Calculated properties

| compound | method | remark | length of the Ni-Cl bond to the dissociating ligand before dissociation [angstrom] | total Wiberg-Mayer bond index to the leaving ligand | relaxed force constant of the bond that breaks [N/m] | sum of Bader atomic charges over the leaving ligand in the reactant [e] | electronic dissociation energy with fragments kept at their geometries in the reactant [kJ mol⁻¹] |
|---|---|---|---|---|---|---|---|
| gas-phase reaction NiCl2(PMe3)2 → NiCl(PMe3)2 + Cl | PBE0-D3(BJ) | a ground state's spin is unsure | 2.158 | 0.46 | 171 | -0.61 | 373 |